At the DFT (PBEsol) level, MnCoZn4 in P4/mmm (-3% uniaxial strain along [100], other dimensions held) shows a mean distance to the nearest neighbour of 2.490 Å, a shortest distance from Mn to its first shell of neighbours of 2.549 Å and a longest distance from Mn to its first shell of neighbours of 2.753 Å.

According to DFT (r2SCAN), GaAl2Sb3 in I-4m2 (at 0.5 GPa) has a volume of 29 Å³ per atom.